Computed values

According to r²SCAN, the (11-20) surface of FrOsF6 (space group R-3) (4.0 Å film) has a surface energy σ of 0.11 J m⁻². At the PET-OMAD-S (machine-learned potential) level, the (100) surface of Pb3Sn2Se2Te3 (space group C2/m, monoclinic) (12.8 Å film) shows a surface energy σ of 0.42 J m⁻². At the PET-MAD-S 1.6 (machine-learned potential) level, the (11-20) surface of tungsten molybdenum nitride W2MoN3 (space group P-6m2, hexagonal) (7.1 Å film) shows a surface energy σ of 2.07 J m⁻². At the GGA-PBEsol level, the (111) surface of L12 ZrPt3 (4.6 Å film) shows a surface energy σ of 2.01 J m⁻². According to GGA-PBEsol, the (010) surface of intermetallic AuAl (space group Pnma, orthorhombic) (8.8 Å film) has a surface energy σ of 1.27 J m⁻². According to GGA-PBEsol, the (001) surface of barium niobium nitride Ba2NbN3 (space group C2/c, monoclinic) (6.6 Å film) has a surface energy σ of 0.70 J m⁻². At the HSE level, the (001) surface of intermetallic BaCaPb (space group Pnma, orthorhombic) (9.6 Å film) (remark: doubtful: it includes the strain energy of another functional's geometry) shows a surface energy σ of 0.53 J m⁻². According to PET-OMat-S (machine-learned potential), the (100) surface of intermetallic SrMgAg (space group P4/nmm, tetragonal) (11.3 Å film) has a surface energy σ of 0.54 J m⁻². According to r2SCAN+SOC, the (110) surface of intermetallic IrPt8 (space group I4/mmm, tetragonal) (11.7 Å film) (remark: doubtful: it includes the strain energy of another functional's geometry) has a surface energy σ of 1.99 J m⁻². At the HSE level, the (010) surface of ordered In0.8Ga0.2As0.8Sb0.2 (space group Imm2, orthorhombic) (8.6 Å film) (remark: doubtful: it includes the strain energy of another functional's geometry) shows a surface energy σ of 0.49 J m⁻². According to GGA-PBEsol, the (100) surface of Cd5SeTe4 (space group I-4m2) (9.1 Å film) has a surface energy σ of 0.27 J m⁻². At the r²SCAN level, the (110) surface of Pd4AgO8 (space group C2/m) (5.2 Å film) shows a surface energy σ of 1.09 J m⁻². At the GGA-PBEsol level, the (001) surface of Li3Ba2NbN4 (space group C2/c) (9.6 Å film) shows a surface energy σ of 0.90 J m⁻². According to rev-vdW-DF2, the (010) surface of zirconium palladium silicide ZrPd2Si2 (space group Cmc2_1, orthorhombic) (16.8 Å film) (remark: doubtful: it includes the strain energy of another functional's geometry) has a surface energy σ of 2.09 J m⁻². At the LDA level, the (100) surface of intermetallic Nb2Co2In (space group P4/mbm, tetragonal) (10.5 Å film) (remark: doubtful: it includes the strain energy of another functional's geometry) shows a surface energy σ of 2.44 J m⁻². According to HSE, the (110) surface of MoGeSi (space group P4/mmm, tetragonal) (4.6 Å film) (remark: doubtful: it includes the strain energy of another functional's geometry) has a surface energy σ of 2.14 J m⁻². According to MACE-MPA-0 (machine-learned potential), the (010) surface of zirconium cobalt germanide ZrCoGe (space group Pnma, orthorhombic) (7.8 Å film) has a surface energy σ of 2.07 J m⁻². At the r²SCAN level, the (010) surface of manganese hafnium tungsten oxide Mn2HfWO8 (space group Cmmm, orthorhombic) (3.5 Å film) (remark: not the ground state) shows a surface energy σ of 0.54 J m⁻². At the r2SCAN+SOC level, the (100) surface of intermetallic La3Cu (space group Pnma, orthorhombic) (7.0 Å film) (remark: doubtful: it includes the strain energy of another functional's geometry) shows a surface energy σ of 0.86 J m⁻². According to r²SCAN, the (100) surface of intermetallic BaIr2In5 (space group Immm, orthorhombic) (10.9 Å film) has a surface energy σ of 0.93 J m⁻². At the HSE level, the (110) surface of FeB-type ZrGe (6.8 Å film) (remark: doubtful: it includes the strain energy of another functional's geometry) shows a surface energy σ of 1.60 J m⁻². At the GGA-PBEsol level, the (001) surface of NbRhPt3 (space group Cmcm) (5.8 Å film) shows a surface energy σ of 2.71 J m⁻². At the r²SCAN level, the (110) surface of intermetallic TaNi2Ga (space group Fm-3m, cubic) (10.4 Å film) shows a surface energy σ of 2.11 J m⁻². At the GGA-PBEsol level, the (001) surface of GaO (space group P41212) (9.0 Å film) shows a surface energy σ of 1.62 J m⁻². At the r²SCAN level, the (110) surface of calcium gold tin nitride Ca4AuSnN2 (space group Amm2, orthorhombic) (4.3 Å film) shows a surface energy σ of 0.89 J m⁻². According to vdW-DF-cx, the (001) surface of intermetallic CoNi5 (space group P2/m, monoclinic) (12.0 Å film) (remark: doubtful: it includes the strain energy of another functional's geometry) has a surface energy σ of 2.63 J m⁻². According to HSE, the (100) surface of hafnium cobalt boride HfCo2B2 (space group I4/mmm, tetragonal) (5.1 Å film) (remark: doubtful: it includes the strain energy of another functional's geometry) has a surface energy σ of 3.58 J m⁻². At the GGA-PBEsol level, the (11-20) surface of scandium niobium nitride ScNbN2 (space group P6_3/mmc, hexagonal) (7.6 Å film) shows a surface energy σ of 3.23 J m⁻². According to PET-OMat-S+D3(BJ) (machine-learned potential), the (010) surface of Cd3Se2Te (space group Fdd2, orthorhombic) (6.6 Å film) has a surface energy σ of 0.42 J m⁻². According to vdW-DF3-opt2, the (100) surface of intermetallic Au3Sn4 (space group C2/m, monoclinic) (7.5 Å film) (remark: doubtful: it includes the strain energy of another functional's geometry) has a surface energy σ of 0.85 J m⁻². According to vdW-DF3-opt1, the (100) surface of SrMgZnGa2 (space group I-4m2) (8.7 Å film) (remark: doubtful: it includes the strain energy of another functional's geometry) has a surface energy σ of 1.00 J m⁻². According to r²SCAN, the (111) surface of magnesium ruthenium hydride Mg2RuH6 (space group Fm-3m, cubic) (3.8 Å film) has a surface energy σ of 0.50 J m⁻².